First-principles data

HSE06 predicts that a calcium dopant on a gallium site neighboring a beryllium dopant on a gallium site in wurtzite GaN (charge -1, spin 1/2, about C1 symmetry, nucleus: Ga with 4 N at 1.91 to 1.98 Å, 1.98 Å from the atom with the most spin) (remark: the isotropic part lacks core polarization) has a smallest-magnitude principal value of the ⁶⁹Ga hyperfine tensor of -79.8 MHz, an intermediate-magnitude principal value of the ⁶⁹Ga hyperfine tensor of -84.7 MHz and a ⁶⁹Ga principal hyperfine coupling constant (largest in magnitude) of -90.1 MHz.